Crystal, Functional, Result
R3m InSe(0001) on I41/a SrWO4(112), r²SCAN+rVV10 with HSE06 band edges, hole barrier from InSe into SrWO4 2.58 eV; electron barrier from SrWO4 into InSe -2.24 eV
orthorhombic YScO3 (001) on a cubic InSb (110) substrate, r²SCAN+rVV10 with HSE06 band edges, hole barrier from YScO3 into InSb -2.92 eV; electron barrier from InSb into YScO3 3.30 eV
cubic Li2S (110) on a tetragonal CuGaS2 (101) substrate, r²SCAN+rVV10 with HSE06 band edges, hole barrier from Li2S into CuGaS2 -1.34 eV; electron barrier from CuGaS2 into Li2S 0.800 eV
tetragonal AlInAs2 (001) [zincblende (100)] on an orthorhombic Sr3P4 (110) substrate, r²SCAN+rVV10 with HSE06 band edges, hole barrier from AlInAs2 into Sr3P4 0.787 eV; electron barrier from Sr3P4 into AlInAs2 0.685 eV